DFT results

We ran DFT (r2SCAN) on a (0001)-oriented film of Ac1 At3 (thickness t ≈ 12 Å) and found that its theoretical band gap Eg is 2.85 eV.
When In1 Ir1 O4 (I4_1md) is calculated with hybrid DFT (HSE06), the theoretical band gap Eg is 0.00 eV.
When the (110) surface of Ta4MoCr (P4/mmm) (8.9 Å film) is calculated with DFT (r2SCAN), the theoretical band gap Eg is 0.00 eV.
When CuZnGaS3 (Cm) is calculated with MVS, the theoretical band gap Eg is 1.38 eV.